Computed values

Compound	Space group	Case	Method	Remark	Result
dimerized silicon (100)-(2×1) with one Si–H bond per dimer atom	-	reaction Si-H* + Si3H8 → Si-SiH2(SiH3)* + SiH4 (ligand exchange on a hydrogen-ended surface), simulation cell of area 1.18 nm²	r²SCAN+rVV10	-	change in outward dipole moment per cell from the initial surface to the transition state 0.01 e Å; q_Hirshfeld(reacting H) at the TS -0.06 e; post-step minus pre-step surface dipole moment per cell (outward positive, any released gas excluded) 0.01 e Å
shorted capacitor of tetragonal (P42/nmc) ZrO2 (100) between O-ended RuO2(100) electrodes	-	8 cation planes thick, clamped to the polar phase's lattice, pseudocubic indices, fourfold axis in the plane along the polar phase's long axis, rutile RuO2 strained to fit the film, single domain	spin-polarized r²SCAN+rVV10 on geometries relaxed without spin	the same calculation in HSE06 missed its lab check; an electrode reconstructed; an interface reacted; sensitive to spin	conduction band offset from the electrode Fermi level, mean of both interfaces 2.58 eV; mean Schottky barrier for holes at the two interfaces 2.01 eV
clean Au(111)	-	ordered monolayer of the phosphonic acid C11H25O3P (R-PO(OH)2 → RPO3H* + ½ H2, R = undecyl), Γ = 3.92 molecules nm⁻², 2/cell	optB88-vdW on rev-vdW-DF2 geometries	this kind of calculation missed its lab check; such changes were mostly too negative; noisy by about 0.05 eV; without the herringbone reconstruction	work function difference (coated minus uncoated) -0.58 eV
a free-standing (001) film of 2 cation layers cut from polar orthorhombic (Pca21) HfO2	-	polar axis c, with 2 H2O taken up on each face per 26 Å² cell	one-shot HSE06 on r²SCAN+rVV10 orbitals and geometries	not checked against measurements; it may have no barrier to the lower form; sensitive to the arrangement of H; only metastable; the k-mesh can miss a band edge	bulk-based EA of the positively polarized surface -0.03 eV; electron affinity (EA) based on the bulk conduction band edge, on the face with negative polarisation charge 0.35 eV
interstitially incorporated Ir in amorphous Nb2O5	-	charge state +1, E_F at midgap, averaged over the lowest-energy site of each cell	DD-PBE0 on r²SCAN geometries	not checked against measurements; a learned potential made the glass; the glass settled further in some cells	solution energy relative to a free Ir atom -5.24 eV
gas-phase ligand exchange Ti(CH3)2Cp2 + AlCl3 → Ti(CH3)Cp2Cl + Al(CH3)Cl2	-	-	transition-state theory with Eckart tunneling on r²SCAN-D4//ωB97X-D3(BJ)	not checked against measurements; overstated, as the saddle lies below the reactants	log10 k_HPL at 100 °C (k in cm³/molecule/s) -9.6; log10 k_HPL at 200 °C (k in cm³/molecule/s) -9.8; log10 k_HPL at 300 °C (k in cm³/molecule/s) -10.7; log10 k_HPL at 400 °C (k in cm³/molecule/s) -11.4
amorphous oxide of Ga and Zn in the atomic ratio 2:1	-	O atom (bonded to 2 Ga and 1 Zn; 3.78 Å from the defect) at an O vacancy with one H 2.6 Å away (charge -1; as H on metal; the missing O was bonded to 3 Ga; the metals nearest to the vacant site are Ga at 1.4 Å, Ga at 1.6 Å, Ga at 2.2 Å, Ga at 3.4 Å and Zn at 3.4 Å)	r²SCAN	such values missed their lab check; a learned potential made the glass; metals trap two of the electrons	¹⁷O QCC (C_Q) 5.10 MHz; quadrupole asymmetry parameter η 0.66
ordered Hf0.5Zr0.5O2	Pc	tungsten substitutional on hafnium paired with a lanthanum substitutional on hafnium, polar orthorhombic phase, Hf and Zr in alternate (001) planes, charge -2, spin 3/2, about C1 symmetry, nucleus: Zr with 7 O at 2.05 to 2.31 Å, 3.46 Å from the atom with the most spin	PBEsol on HSE06 geometries	hardly checked against measurements for such a metal; the isotropic part lacks core polarization	anisotropic component (A∥ − A_iso)/2 of the ⁹¹Zr hyperfine tensor -0.51 MHz
single Ag adatom on free-standing pristine monolayer 1H-WSe2 under 4% biaxial tensile strain	-	-	HSE06+rVV10 on r²SCAN+rVV10 geometries	the same calculation in r2SCAN+rVV10 missed its lab check	−ΔE_ads at the most stable site, relative to the free atom 0.64 eV; relative energy of the permeation transition state (reference: isolated atom) 1.66 eV
the reaction Pt(acac)2* + O* → Pt(CH3C(O)CHC(CH2)O)(acac)* + OH* on Pt(111)	-	acac: acetylacetonate	harmonic transition-state theory on RPBE//rev-vdW-DF2	the barrier may be too low, as DFT didn't follow the whole path	log₁₀(k_1/s⁻¹), forward step, per site with θ = 1 for each adsorbed reactant, T = 200 °C 3.7; log₁₀(k_1/s⁻¹), forward step, per site with θ = 1 for each adsorbed reactant, T = 300 °C 5.2; log₁₀(k_1/s⁻¹), forward step, per site with θ = 1 for each adsorbed reactant, T = 400 °C 6.2; log₁₀(k_−1/s⁻¹), reverse step, per site with θ = 1 for each reacting adsorbate, T = 300 °C 5.8
cubic AlP	-	chromium substitutional on aluminum, 1 × 10^20 defects per cm^3, each with charge +1 and 2 unpaired electrons, no phonon scattering by free carriers	r²SCAN + T-matrix and Boltzmann transport	this method missed its lab check on dopants that give free carriers; leaves out scattering by the defect's spin or reorientation	avg. phonon-defect scattering rate (ΔM only, f = 1 THz) 0.031 ns⁻¹; avg. phonon-defect scattering rate (ΔM only, f = 1.5 THz) 0.18 ns⁻¹; avg. phonon-defect scattering rate (ΔM only, f = 2 THz) 0.77 ns⁻¹; avg. phonon-defect scattering rate (ΔM only, f = 3 THz) 11 ns⁻¹; avg. phonon-defect scattering rate (ΔM only, f = 4 THz) 37 ns⁻¹; avg. phonon-defect scattering rate (ΔM only, f = 6 THz) 22 ns⁻¹
interstitially incorporated Cu in amorphous W4N	-	largest-void insertion with ionic relaxation, mean of the per-site values	PBEsol on r²SCAN geometries	the same calculation in r2SCAN missed its lab check; a learned potential made the glass; single hops understate the barrier to diffusion	migration barrier of the lowest-energy single hop, relative to its starting site 1.59 eV
Ge(111), with one H on each top Ge atom	-	ordered monolayer of the alkyne C6H10 (Ge-H* + R-C≡CH → Ge-CH=CHR*, R = butyl)	rev-vdW-DF2	not checked against measurements; a small difference, which magnifies errors	differential reaction energy per molecule from 3.61 to 4.81 molecules/nm² (negative = favorable) -2.4 eV
α-quartz SiO2	P3221	Al on Si's site next to interstitial K, charge +1, spin 1/2, about C1 symmetry, nucleus: Al with 4 O at 1.68 to 1.79 Å, part of the defect, 1.79 Å from the atom with the most spin	r²SCAN on HSE06 geometries	HSE06, which gave the structure, may spread the hole too far	quadrupole coupling constant C_Q(²⁷Al) 13.1 MHz; Voronoi atomic spin population ρ -0.012 electrons
ZrSi2	Cmcm	manganese interstitial defect	optB86b-vdW on r²SCAN geometries	not checked against measurements	solution energy of Mn relative to bulk Mn -0.52 eV
gas-phase ligand exchange Ir(EtCp)(cod) + AlCl3 → Ir(cod)Cl + Al(EtCp)Cl2	-	cod: 1,5-cyclooctadiene	ωB97M-V//ωB97X-D3(BJ)	not checked against measurements	ΔH_rxn at 298 K 162.3 kJ/mol; reaction free energy ΔG at 100 °C and 1 bar 149.5 kJ/mol; reaction free energy ΔG at 200 °C and 1 bar 146.1 kJ/mol; reaction free energy ΔG at 300 °C and 1 bar 142.7 kJ/mol; reaction free energy ΔG at 400 °C and 1 bar 139.3 kJ/mol